First-principles data

According to DFT-PBEsol, Br2Cs2F2Pt (space group Pmm2, no. 25) has a mean atomic volume of 30.8 Å³/atom.